Computed values

one additional O atom incorporated in an amorphous Mo$_{36}$Si$_{18}$N$_{46}$ matrix, mean over cells, without zero-point energy by PBEsol on rescaled r2SCAN geometries (remark: not checked against measurements; the glass itself settled at a saddle, which makes this unsure; a most stable site has a host atom moved to another place, and a lower one may have been missed; for H in metallic glasses such barriers are mostly above the measured ones; a learned potential made the glass) => activation energy of diffusion 2.99 eV
pristine (111) facet of Al, ordered monolayer of the amine C4H11N (R-NH2 → RNH2*, R = butyl), 4.15 molecules per nm², 2 per cell by r2SCAN+rVV10 on rev-vdW-DF2 geometries (remark: not checked against measurements; a thicker slab binds a little more weakly) => reaction energy per molecule (from the uncoated surface and the gas, negative if favourable) -0.90 eV
amorphous In-Ga-Zn oxide (In:Ga:Zn = 1:4:1), In atom (with a share of the trapped electrons; neighbours O at 2.09, 2.14, 2.31 and 2.47 Å; nearest metal Ga at 2.91 Å; 2.96 Å from the defect) at interstitial H (charge -1; as a hydroxyl; nearest metals Ga at 2.4 Å, In at 2.4 Å, Ga at 2.5 Å, Zn at 2.6 Å and Ga at 2.7 Å) by LAK on r2SCAN geometries (remark: such values missed their lab check, which had only other elements; a learned potential made the glass; metals trap two of the electrons, and in HSE06 such forms are almost never as stable as charge +1) => quadrupole coupling C_Q of ¹¹⁵In 236 MHz, field-gradient asymmetry η 0.47
amorphous In-Zn-O with In:Zn = 5:1, In atom (bonded to 5 O; 2.42 Å from the defect) at an O vacancy (charge +2; the missing O was bonded to 4 In; nearest metals In at 2.1 Å, In at 2.4 Å, In at 2.6 Å, In at 3.1 Å and In at 3.1 Å) by LAK on r2SCAN geometries (remark: such values missed their lab check, which had only other elements; a learned potential made the glass) => quadrupole coupling C_Q of ¹¹⁵In -165 MHz
Si(100)-(2×1)-H phase with all dimers doubly occupied as H–Si–Si–H, band of the rock of CH3 bonded to N (mixed with the antisymmetric deformation of CH3 bonded to N; the highest in wavenumber of 3 such; one mode per cell) at the reacting site after the step Si-H* + Mo(NtBu)2(NMe2)2 → Si-Mo(NtBu)2(NMe2)* + HNMe2, 1.2 nm² cell by r2SCAN+rVV10 (remark: not checked against measurements; the product may have lower forms) => infrared intensity (per cell, field normal to the surface) 3.2 km/mol
surface reaction SiH$_3$N(CH$_3$)$_2$* → SiH$_2$N(CH$_3$)$_2$* + H* over Si-terminated CoSi$_2$(111) with a preadsorbed cyclopentadienyl density of 4.0 per nm², 1.49 nm² cell by harmonic transition-state theory on RPBE//rev-vdW-DF2 (remark: an adsorbed state may be short-lived; the layer has a lower arrangement that the search missed; the saddle has no imaginary mode on a rigid slab; the layer rearranges into a higher form than its reference, and a lower one may exist; may be too fast, as any rise to the separated fragments isn't counted; the reactant is unbound in this method, so this means little) => log10 of the forward rate constant in s⁻¹ (200 °C) -9.8, log10 of the forward rate constant in s⁻¹ (300 °C) -6.2, log10 of the forward rate constant in s⁻¹ (400 °C) -3.8
cubic La2O3 in Ia-3, interstitial N, in the growth that favours it most, with chemical potentials relative to the elements of -1.03 eV for N by r2SCAN with HSE06 band edges (remark: a lower state may be missing; not checked against measurements) => formation energy with Fermi level at valence band top (charge +3) -0.43 eV, formation energy with Fermi level at valence band top (charge +2) 0.50 eV, formation energy with Fermi level at valence band top (charge +1) 2.52 eV, formation energy with Fermi level at valence band top (charge 0) 4.25 eV, formation energy with Fermi level at valence band top (charge -1) 6.82 eV, formation energy with Fermi level at valence band top (charge -2) 10.03 eV
θ-Al2O3 in C2/m, N on O's site, on the O site with 3 Al neighbours at a mean 1.83 Å, net spin 0 μB at charge +3 and 1 μB at charge +2 by r2SCAN meta-GGA (remark: it has rearranged away from the named sites; the same atoms are lower as another defect; one charge would lose its carrier to a band; from an extrapolated curve; such values missed their lab check) => relaxation energy (charge +3, from the geometry of charge +2) 1.58 eV
extra Ni atom in ordinary-density amorphous SiO$_2$ built by bond switching, Fermi level at mid-gap by PBEsol on r2SCAN geometries (remark: not checked against measurements; the glass is a bond-switching model) => most stable charge state 0.00 e
Sb occupying Si sites at the coincidence-lattice interface of tetragonal MoSi$_2$(110) against Ta-terminated TaN(0001) (WC structure), one solute atom per 0.71 nm², matched at 4:9 surface cells, rotated by 0.1°, TaN strained by 2.8% and 2.5% by GGA-PBEsol (remark: the same calculation in r2SCAN missed its lab check; an idealized interface, with no sites tried inside the TaN; the conductor would break within itself first) => Rice-Wang change in the work of separation per solute atom (negative if embrittling) (solute on the MoSi2 fracture surface) -2.01 eV
loss of the CH$_3$NC(CH$_3$)NCH$_2$ ligand from Ni(CH$_3$NC(CH$_3$)NCH$_2$)* to give Ni* + CH$_3$NC(CH$_3$)NCH$_2$* on the Al termination of Ni$_2$Al$_3$(10$\bar{1}$1) by RPBE//rev-vdW-DF2 (remark: the saddle has no imaginary mode on a rigid slab) => activation barrier from the adsorbed reactant 0.59 eV
hydroxylated wurtzite ZnO(0001), with 5.6 bridging OH per nm², ordered monolayer of the aminosilane C16H37NSi (O-H* + R-SiMe2(NMe2) → O-SiMe2R* + HNMe2, R = dodecyl), 2.77 molecules per nm², 1 per cell by r2SCAN+rVV10 on rev-vdW-DF2 geometries (remark: not checked against measurements; the polar slab has an unscreened field) => reaction energy per molecule (from the uncoated surface and the gas, negative if favourable) -1.76 eV
clean (110) surface of rutile-phase SnO$_2$ following HF adsorption to a coverage of 2.3 molecules/nm², reaction HF(g) → HF(surface, split or whole), 1.29 nm² cell by r2SCAN+rVV10 (remark: not checked against measurements; sensitive to the slab's thickness) => mean reaction energy (from zero up to this coverage) -2.29 eV, mean reaction energy (from 1.6 per nm² up to this coverage) -2.22 eV
monoclinic ZrO2 in P21/c, Ga on Zr's site next to a vacancy of O, charge +2, spin 1/2, on the O site with 3 Zr at a mean 2.09 Å, about C1 symmetry, nucleus: Ga with 5 O at 1.92 to 2.03 Å, part of the defect, 1.97 Å from the atom with the most spin by PBEsol on HSE06 geometries (remark: the isotropic part lacks core polarization) => isotropic ⁶⁹Ga hyperfine coupling a -73.1 MHz, axial ⁶⁹Ga hyperfine coupling b (A∥ = a + 2b) 0.38 MHz
H-Ge(100) surface (2×1, 1 H on each dimer atom), etch step (*Ge)2(*GeH)Ge• + Cl2(g) → (*Ge)2(*GeH)GeCl + Cl(g) (the dangling bond taking Cl from Cl2), 1.28 nm² cell by rev-vdW-DF2//r2SCAN+rVV10 (remark: not checked against measurements; without the halogen atom's spin-orbit coupling) => adsorption energy before reaction (negative if bound) -0.38 eV
the aqueous cleavage of the Si-Si bond of SiH(SiH3)(OH)-SiH3 (a cluster model of silicon) by OH⁻ with N(CH3)4⁺, 3 further explicit waters, etchant at 1 mol/L, its parts already together, associative path by ωB97M-V/SMD//B3LYP-D4 (remark: this method missed its lab check) => gas-phase electronic part of the Gibbs energy barrier at 25 °C 55.3 kJ/mol, continuum solvation part of the Gibbs energy barrier at 25 °C 4.8 kJ/mol, zero-point part of the Gibbs energy barrier at 25 °C -10.2 kJ/mol, thermal enthalpy part of the Gibbs energy barrier at 25 °C -2.9 kJ/mol, entropic (-TΔS) part of the Gibbs energy barrier at 25 °C 5.9 kJ/mol
antimonselite (Sb$_2$Se$_3$), As dopant on a Se site, on the 4c site with 5 Sb neighbours at a mean 3.00 Å by HSE06 hybrid DFT (remark: an unsure finite-size correction; not checked against measurements) => transition level above valence band (+5/-1) 0.47 eV, transition level below conduction band (+5/-1) 0.98 eV
glassy LaAlO$_3$, reaction Al-O + H2O → Al-OH + H-O of one molecule with one Al-O bond, at one 1.71 Å bond picked for a low transition state, with the attacked Al bonded to 4 O, and the leaving O to 1 Al and 2 La at angles of 128° and 130° to the bond by transition-state theory on r2SCAN+rVV10 (remark: not checked against measurements; a learned potential made the glass; other bonds change too; may be several orders of magnitude too high; the search is unsure in glasses with a metal; includes the molecule's move from another atom, where it may react more easily; rough, as the saddle's unstable mode wasn't resolved; the attacked bond doesn't fully break; no tunnelling or back reaction) => log10 of the rate constant in s⁻¹ (once the molecule is beside the bond, 25 °C) 8.2
amorphous Ga-Zn-O with Ga:Zn = 1:1, Zn atom (bonded to 3 O at 1.86 to 1.99 Å), defect-free, quenched sample 5 by LAK on r2SCAN geometries (remark: such values missed their lab check; a learned potential made the glass) => quadrupole coupling C_Q of ⁶⁷Zn 41.1 MHz
interstitial H near the interface of GeO2 on Ge(001), 7.7 Å into the Ge from interface 2, bonded to 2 Ge at charge +1, bonded to 1 Ge at charge -1 by HSE06 hybrid DFT (remark: one site in one model; shallow levels aren't counted; its depth differs with its charge) => stable charge with the Fermi level at the VBM of Ge 1 e, stable charge with the Fermi level at the CBM of Ge -1 e
a W vacancy near the interface of amorphous Al2O3 on monolayer WSe2, 3.2 Å into the monolayer WSe2 from interface 2, at a site bonded to 6 Se by HSE06+D3(BJ) (remark: one site in one model; the carrier is trapped on other atoms nearby) => net spin moment (charge state -2) 2 μB, shortest distance across the vacancy, Se-Se (charge state -2) 3.21 Å, largest Hirshfeld spin of one atom, on W (charge state -2) 0.42 μB
pristine Ir(111) slab, band of the antisymmetric C-H stretch of CH3 bonded to Al and Ir (the higher in wavenumber of 2 such; one mode per cell) at the reacting site before the step Cl* + AlMe2* → AlMe2Cl (earlier: AlMe2Cl monomer dissociates at its bond to Cl), 1.0 nm² cell by rev-vdW-DF2 (remark: not checked against measurements) => infrared intensity (per cell, field normal to the surface) 0.0 km/mol
the gas-phase dissociative ionization e⁻ + LaH(tBu)2 → LaH(tBu)⁺ (rearranged) + tBu + 2 e⁻ by B2GP-PLYP-D3(BJ)//ωB97X-D3(BJ) (remark: not checked against measurements) => thermochemical threshold energy at 0 K 7.30 eV
non-crystalline In$_2$O$_3$, O atom (bonded to 4 In; to 3 In without the defect; 2.65 Å from the defect) at interstitial H (charge -1; as a hydroxyl; nearest metals In at 2.6 Å, In at 2.7 Å, In at 2.7 Å, In at 2.9 Å and In at 3.5 Å) by HSE06 on r2SCAN geometries (remark: such values missed their lab check; a learned potential made the glass; it may ionize in a larger cell; metals trap two of the electrons, and in HSE06 such forms are almost never as stable as charge +1; includes a lasting rearrangement of the glass) => quadrupole coupling C_Q of ¹⁷O -2.27 MHz
amorphous Ga-Zn oxide (Ga:Zn = 5:1), Ga atom (bonded to 4 O; 3.54 Å from the defect) at an O vacancy with one H 2.1 Å away (charge -1; as H on metal; the missing O was bonded to 3 Ga; the metals nearest to the vacant site are Ga at 1.5 Å, Ga at 1.7 Å, Ga at 2.5 Å, Ga at 3.5 Å and Zn at 3.5 Å) by r2SCAN meta-GGA (remark: such values missed their lab check; a learned potential made the glass; metals trap two of the electrons) => quadrupole coupling C_Q of ⁷¹Ga -13.0 MHz, field-gradient asymmetry η 0.55
bare Ru(0001), band of the antisymmetric W-F stretch of F bonded to Ru and W (the higher in wavenumber of 2 such; one mode per cell) at the reacting site before the step WF5* → WF4* + F* (earlier: WF6 dissociates at its bond to F), 1.0 nm² cell by r2SCAN+rVV10 => mean length of the stretching bonds 1.983 Å, Cartesian force constant between the bond's two atoms (along the bond) 11.6 eV/Å²
isolated Bi adatom at the A-type step (square microfacet) of Rh(111) by transition-state theory on RPBE with PBEsol's prefactor (remark: the same calculation in r2SCAN+rVV10 missed its lab check on barriers) => rate per path of hopping on the terrace (25 °C) 2e+09 s⁻¹, rate per path of hopping on the terrace (100 °C) 7.5e+09 s⁻¹, rate per path of hopping on the terrace (250 °C) 3.3e+10 s⁻¹
interstitial H near the interface of amorphous Y2O3 on amorphous SiO2, 5.6 Å into the amorphous Y2O3 from interface 2, bonded to 1 O + 1 Y at charge +1, bonded to 4 Y at charge -2 by HSE06 hybrid DFT (remark: one site in one model; one charge is only metastable; the glass itself may hold the carrier; its depth differs with its charge; this method missed its lab check; includes rebonding) => vertical level above valence band of amorphous Y2O3 (charge -2 to -1) 3.23 eV, relaxation energy after the vertical transition (charge -2 to -1) 2.16 eV, mass-weighted displacement ΔQ between the charge states (-1/-2) 7.7 amu^½ Å
ZrN in Fm-3m, La migration by the vacancy mechanism, on Zr's site, paired with a vacancy of Zr by optB86b-vdW on r2SCAN geometries (remark: not checked against measurements) => solute-vacancy binding energy (positive if they attract) 0.04 eV
bare W(110), Cl atom (in Cl3W; bonded to W, and to 2 W of the surface) of the adsorbed product of the step WCl4* → WCl3* + Cl* (earlier: WCl5 dissociates at its bond to Cl), coverage 0.88 per nm² by RPBE ΔSCF on r2SCAN+rVV10 geometries (remark: its lab check passed, but had no case like this; the product may have lower forms) => core-level Cl 2p3/2 binding energy (from the Fermi level, calibrated to one measured line) 199.53 eV
(110) NiF$_2$ surface, reaction Ni* + 2 F* + 2 pyridine(g) → Ni vacancy + NiF2(py)2(g) (py = pyridine) at a top Ni atom (originally bonded to 5 F), 1.20 nm² cell by rev-vdW-DF2//r2SCAN+rVV10 (remark: not checked against measurements; a structure isn't fully relaxed; another spin state is close in energy; its electronic state is in doubt) => overall reaction energy per atom removed 1.10 eV
RhSi in Pnma, No. 62, one excess Ta atom, having taken the site of one Rh, which it pushed off by r2SCAN meta-GGA => Bader charge of Ta 1.32 e, magnetic moment of Ta 0 μB, relaxation volume 26.3 Å³, shortest Ta-Rh distance 2.46 Å, shortest Ta-Si distance 2.53 Å